At the DFT (LDA) level, Ta5Fe (space group P4/mmm) (+2.4% biaxial strain in the (100) plane, other dimensions held) shows a D(E) averaged from about 0.2 eV below to about 0.2 eV above E_F of 0.908 states/eV per atom, a spin polarisation in the vicinity of the Fermi level of 4.98 % and a highest spin magnetic moment among all atomic sites of 0.718 Bohr magnetons.

According to DFT (r2SCAN), Sc2GeS (space group #122) has a ρ_calc of 3.040 g/cm^3, an average distance from each atom to its closest neighbor of 2.575 angstrom, a cell parameter a of 5.876 angstrom, a lattice constant c of 12.31 angstrom and an average distance from the Sc site to its 4 nearest neighbors of 2.586 angstrom.